CoNi₄PdPt₂Si₄ (I4mm, no. 107) | r2SCAN | density of states within about 0.4 eV of the Fermi level: 0.363 states/eV per atom | shear modulus (Hill average): 75.53 GPa | Young's modulus (Hill average): 203.5 GPa | energy of mixing from PtPdNi2Si2 and PtCoNi2Si2 in the P4mm structure: -2.559 meV/atom | Poisson's ratio (Hill average): 0.347 | longitudinal speed of sound in a polycrystal: 5.617 km/s
Ba2MgGa4Al3 (P-4m2) | optB88-vdW | density of states within about 0.4 eV of the Fermi level: 0.312 states/eV per atom
La2TiRh4Si3 (C222) | HSE06 | density of states within about 0.4 eV of the Fermi level: 0.470 states/eV per atom
Ag₃Al (C2/m, no. 12), Pb_Al, on 1 of 8 sublattice sites | LDA | density of states within about 0.4 eV of the Fermi level: 0.291 states/eV per atom
Ba4Ni (Fdd2), neutral Ba interstitial, 30-atom cell | r2SCAN+rVV10 | density of states within about 0.4 eV of the Fermi level: 1.028 states/eV per atom
C₅Hf₂NbTi₂ (R3̄m, no. 166), neutral Ti_Nb, 40-atom supercell | r2SCAN | density of states within about 0.4 eV of the Fermi level: 0.191 states/eV per atom
Rh, Al_Rh, on 1 of 27 sublattice sites | HSE06 | density of states within about 0.4 eV of the Fermi level: 0.879 states/eV per atom
Cr4InAlC2 (P-6m2), neutral Cr vacancy (site 2 of 2), 32-atom cell | PBEsol (remark: doubtful) | density of states within about 0.4 eV of the Fermi level: 0.782 states/eV per atom | spin polarisation near the Fermi level: 5.49 % | net spin moment of the cell: 2.335 μB | largest spin moment on one atom: 0.659 μB
Ge₅Sn (P2₁/m, no. 11), Ga_Sn, on 1 of 8 sublattice sites | optB88-vdW | density of states within about 0.4 eV of the Fermi level: 0.116 states/eV per atom
Bi₂Rh₂Y (Pmmn, no. 59), neutral V_Bi (10-fold site), 30-atom supercell | HSE06 | density of states within about 0.4 eV of the Fermi level: 0.438 states/eV per atom
V6PdSb (Pm-3), Ag substituting for Pd, 1 in 4 | r2SCAN | density of states within about 0.4 eV of the Fermi level: 1.044 states/eV per atom | spin polarisation near the Fermi level: -6.43 % | net spin moment of the cell: 12.89 μB | largest spin moment on one atom: 0.475 μB
Sc₄Ti₂Zn₇ (R3m, no. 160) | HSE06 | density of states within about 0.4 eV of the Fermi level: 0.576 states/eV per atom | spin polarisation near the Fermi level: -23.24 % | largest spin moment on one atom: 1.621 μB
Al₃CoSc₃Sn₂ (P31m, no. 157), neutral Sn_Sc, 27-atom supercell | HSE06 | density of states within about 0.4 eV of the Fermi level: 0.297 states/eV per atom
CoNiZr₄ (I422, no. 97), neutral Co_Ni, 24-atom supercell | r2SCAN+rVV10 | density of states within about 0.4 eV of the Fermi level: 1.131 states/eV per atom
As₂Ga₄NP (Amm2, no. 38), Sb_As, on 1 of 8 sublattice sites | PBEsol | density of states within about 0.4 eV of the Fermi level: 0.144 states/eV per atom
HfTe₃ (P2₁/m, no. 11) | HSE06+D3(BJ) | density of states within about 0.4 eV of the Fermi level: 0.238 states/eV per atom
MoSi₂Ta₂ (P4/mbm, no. 127), Ge_Si, on 1 of 12 sublattice sites | PBEsol | density of states within about 0.4 eV of the Fermi level: 0.590 states/eV per atom
AuIn₆La₆NiPt₄ (P6̄2m, no. 189) | HSE06 | density of states within about 0.4 eV of the Fermi level: 0.549 states/eV per atom | energy of mixing from La3Pt2NiIn3 and La3Pt2AuIn3 in the P-62m structure: -1.205 meV/atom
Al₄Ga₂LaPd (P4/mmm, no. 123) | PBEsol (remark: doubtful) | density of states within about 0.4 eV of the Fermi level: 0.224 states/eV per atom
BBaIr₂P (I4mm, no. 107), Ga_B, on 1 of 5 sublattice sites | TM | density of states within about 0.4 eV of the Fermi level: 0.282 states/eV per atom
LaAl2Si2 (P-3m1), neutral Al-on-Si antisite, 45-atom cell | r2SCAN+SOC | density of states within about 0.4 eV of the Fermi level: 0.317 states/eV per atom
Bi₂GaHf₃Zr₃ (P6̄2m, no. 189), neutral V_Bi, 27-atom supercell | r2SCAN+rVV10 | density of states within about 0.4 eV of the Fermi level: 0.590 states/eV per atom
L12 TiPt3 (Pm-3m), Zr substituting for Ti, 25% Zr | PBEsol | density of states within about 0.4 eV of the Fermi level: 0.587 states/eV per atom
Ga₂GeLaPt (Fmm2, no. 42) | PBEsol | density of states within about 0.4 eV of the Fermi level: 0.340 states/eV per atom | energy of mixing from LaPtGa3 and LaPtGe3 in the I4mm structure: -52.33 meV/atom